DFT results

| formula | space group | case | functional | remark | E_form (EF at midgap) [eV] |
|---|---|---|---|---|---|
| Y4BaSi5O17 | P2_1/m | O vacancy, 2a site (0, 0, 0), most favorable growth conditions for the defect | r2SCAN with HSE06 band edges | further charges may be stable | -0.06 |